Calculated properties

1. InSbTe3 (space group Cm): vdW-DF2 (remark: doubtful: it includes the strain energy of another functional's geometry) total-energy difference E − E(ordered Cmc21) 2.128 meV per atom
2. NaSnBr3 (sodium tin bromide) (space group P1), Cm site ordering, fraction of unlike pairs = 14%: rev-vdW-DF2 total-energy difference E − E(ordered Cmc21) -2.669 meV per atom